DFT results

Q: What does r2SCAN+rVV10 give for the ligand transfer F* + SiCl2(CH3)2 → Cl* + SiFCl(CH3)2, which hands Cl to a top Li atom (originally bonded to 5 F) on LiF(100) (1.18 nm² cell) (remark: the product has a lower form)?
A: The length of the new Cl-Li bond in the product is 2.32 Å.